Computed values

Calculations on a neutral antimony vacancy defect (next to 1 Al and 3 In) in rhombohedral InAlSb2 in R3m (32 atoms per supercell, pure elements as reference) with DFT-LDA (remark: doubtful: it includes the strain energy of another functional's geometry) yield a formation energy of 2.6 eV.
Calculations on a neutral V-on-Si antisite (6-fold site) in TaVSi in P-62m (27-atom cell, from the pure elements) with DFT (PBEsol) yield a formation energy of 2.2 eV.
With vdW-DF2, we obtain for a neutral P vacancy (site 2 of 2) in Al4NP2As in Cm (32-atom cell, from the pure elements) (remark: doubtful: it includes the strain energy of another functional's geometry) a formation energy of 3.2 eV.
Calculations on a neutral B interstitial in ZrMn2B2 in I4/mmm (25-atom cell, from the pure elements) with HSE06 hybrid DFT (remark: doubtful: it includes the strain energy of another functional's geometry) yield a formation energy of 2.1 eV.
With DFT (PBEsol), we obtain for neutral antisite magnesium on the tungsten sublattice in tetragonal MgWPd6 in P4/mmm (32 atoms per supercell, pure elements as reference) a formation energy of -1.8 eV.
Calculations on a neutral aluminum self-interstitial in orthorhombic AlBP2 in Pmn2_1 (32 atoms per supercell, pure elements as reference) with DFT (PBEsol) yield a formation energy of 2.0 eV.
With rVV10, we obtain for a neutral sulfur vacancy defect (site 7 of 7) in monoclinic WMo3S7Te in Pm (24 atoms per supercell, pure elements as reference) a formation energy of 3.2 eV.
With optB88-vdW, we obtain for a neutral bismuth self-interstitial in tetragonal CuHf2Bi3 in P-4m2 (24 atoms per supercell, pure elements as reference) (remark: doubtful: it includes the strain energy of another functional's geometry) a formation energy of 1.5 eV.
With MACE-MPA-0 (machine-learned potential), we obtain for a neutral gallium vacancy defect in tetragonal MgPd4Zn2Ga in P4/mmm (32 atoms per supercell, pure elements as reference) a formation energy of 1.6 eV.
With optPBE-vdW, we obtain for a neutral iodine vacancy defect (2-fold site) in monoclinic AlBrI2 in Cm (36 atoms per supercell, pure elements as reference) (remark: doubtful: it includes the strain energy of another functional's geometry) a formation energy of 3.9 eV.
Calculations on a neutral antimony vacancy defect in rhombohedral SbP in R3m (in the antimony-rich limit, using a cell of 32 atoms) with HSE06+D3(BJ) (remark: doubtful: it includes the strain energy of another functional's geometry) yield a formation energy of 2.4 eV.
With r²SCAN+D3(BJ)-ATM+SOC, we obtain for a neutral B vacancy in InBPAs in Pmm2 (32-atom cell, from the pure elements) (remark: doubtful: it includes the strain energy of another functional's geometry) a formation energy of 0.2 eV.
Calculations on a neutral tantalum vacancy defect in tetragonal AlZrTaO6 in P4_2nm (36 atoms per supercell, pure elements as reference) with DFT (PBEsol) yield a formation energy of 17.1 eV.
Calculations on neutral antisite aluminum on the copper sublattice (next to 8 Al and 4 Pt) in tetragonal Pt3Cu2Al3 in P4mm (32 atoms per supercell, pure elements as reference) with r2SCAN meta-GGA yield a formation energy of -0.6 eV.
Calculations on a neutral carbon interstitial defect in tetragonal Sr2MgIr4Ge3 in P-4m2 (30 atoms per supercell, pure elements as reference) with HSE06 hybrid DFT (remark: doubtful: it includes the strain energy of another functional's geometry) yield a formation energy of 1.7 eV.
Calculations on a neutral lithium interstitial defect in monoclinic CdZn4Se4Te in Cm (30 atoms per supercell, pure elements as reference) with r²SCAN+D3(BJ) yield a formation energy of 0.2 eV.
Calculations on a neutral Cu vacancy (site 2 of 2) in Ni3Cu4 in I4/mmm (35-atom cell, Ni-rich) with DFT (PBEsol) yield a formation energy of 1.5 eV.
Calculations on neutral antisite sulfur on the lead sublattice in monoclinic PbSnSSe in P2_1/m (32 atoms per supercell, pure elements as reference) with DFT (PBEsol) yield a formation energy of 2.3 eV.
Calculations on a neutral O interstitial in MgCd2S2Te in P3m1 (24-atom cell, from the pure elements) with DFT-LDA (remark: doubtful: it includes the strain energy of another functional's geometry) yield a formation energy of -1.3 eV.
Calculations on a neutral oxygen vacancy defect (next to 1 Nb and 1 Ti) in tetragonal Ba2TiNbO6 in P4/mmm (30 atoms per supercell, pure elements as reference) with r2SCAN meta-GGA yield a formation energy of 6.7 eV.
With MACE-MPA-0 (machine-learned potential), we obtain for a neutral oxygen vacancy defect in rhombohedral SrTiO3 in R-3c (40 atoms per supercell, pure elements as reference) (remark: doubtful) a formation energy of 4.9 eV.
With rev-vdW-DF2, we obtain for a neutral zirconium vacancy defect in trigonal ZrCrGe in P31m (27 atoms per supercell, pure elements as reference) (remark: doubtful: it includes the strain energy of another functional's geometry) a formation energy of 4.2 eV.
With rVV10, we obtain for a neutral antimony self-interstitial in triclinic HSbS2 in P-1 (32 atoms per supercell, pure elements as reference) a formation energy of 1.4 eV.
Calculations on a neutral Ag vacancy in BaAgO2 in P4/mmm (32-atom cell, from the pure elements) with PET-MAD-S 1.6 (machine-learned potential) yield a formation energy of 0.8 eV.